Calculated properties

We ran r2SCAN+SOC on an ultrathin sheet of TiZrSe2Te2 (P2/m) (3-layer-thick film) and found that its work function Φ is 5.14 eV.

When the (10-10) AlCr2 surface (P-3m1) (film 10.5 angstroms in thickness) is calculated with PBEsol, the work function Φ is 3.97 eV.